Calculated properties

Na3FeF6 in P21/c, neutral Fe vacancy, 40-atom cell, from the pure elements by DFT (r2SCAN) (remark: doubtful) => ΔE$_f$ 11.87 eV
Ge5Si9C2 in Pmm2, neutral Ge vacancy (next to 2 C and 2 Si), 32-atom cell, from the pure elements by DFT-LDA (remark: doubtful: it includes the strain energy of another functional's geometry) => ΔE$_f$ 2.88 eV
AuOCl (gold oxychloride) in #148, neutral O vacancy (V$_{\mathrm{O}}$), 36 atoms per supercell, pure elements as reference by DFT (r2SCAN) => ΔE$_f$ 1.75 eV
As$_4$Ga$_3$In$_2$Sb in #8, neutral Cu in an interstitial position (Cu$_{\mathrm{i}}$), 30 atoms per supercell, pure elements as reference by hybrid DFT (HSE06) => ΔE$_f$ 1.75 eV
C$_3$Ta$_2$Zr in #15, neutral H in an interstitial position (H$_{\mathrm{i}}$), 36 atoms per supercell, pure elements as reference by hybrid DFT (HSE06) (remark: doubtful: it includes the strain energy of another functional's geometry) => ΔE$_f$ 1.70 eV
Li2CuRhO4 in P2/m, neutral Li-on-Rh antisite, 32-atom cell, from the pure elements by DFT (PBEsol) => ΔE$_f$ -0.88 eV
CuIrSc$_2$ in #225, neutral Cu vacancy (V$_{\mathrm{Cu}}$), 32 atoms per supercell, pure elements as reference by DFT (r2SCAN) => ΔE$_f$ 0.45 eV
FrAsTeO6 in P312, neutral Li interstitial, 27-atom cell, from the pure elements by r²SCAN+D3(BJ) (remark: doubtful: the cell's symmetry or starting geometry may have kept it from a lower structure) => ΔE$_f$ 0.98 eV
Pb3SnSSe3 in P1, neutral Se-on-Sn antisite, 32-atom cell, from the pure elements by MACE-MPA-0 (machine-learned potential) => ΔE$_f$ 1.72 eV
Ge$_2$NbSb$_2$V in #99, neutral Nb vacancy (Vac$_{\mathrm{Nb}}$), 24 atoms per supercell, pure elements as reference by DFT (PBEsol) => ΔE$_f$ 2.34 eV
CaGaGeRh$_3$ in #187, neutral Ca vacancy (V$_{\mathrm{Ca}}$), 36 atoms per supercell, pure elements as reference by MACE-MPA-0 (machine-learned potential) => ΔE$_f$ 3.54 eV
La2Rh4GaSn3 in P-4m2, neutral Rh vacancy (site 2 of 3), 30-atom cell, from the pure elements by DFT (r2SCAN) => ΔE$_f$ 1.03 eV